First-principles data

DFT-PBEsol run on Sc8Ru2ZnCu (I4/mmm) finished: N(E) within ~0.4 eV of E_F = 1.074 states/eV per atom
DFT-PBEsol run on rhombohedral sodium zinc manganese chloride (Na2ZnMnCl6) (R3, #146) (remark: doubtful) finished: hole effective mass m_h* harmonically averaged over directions = 1.310 mₑ